[PET-MAD-S 1.6 (machine-learned potential)] SbZn2Zr(100) slab (space group I-4m2), film 7.9 angstroms in thickness: E_surf = 1.23 J/m^2
[PET-OMat-S (machine-learned potential)] In3Ga2As4Sb (space group R3m), (11-20) surface, 8.5 Å film: E_surf = 0.37 J/m^2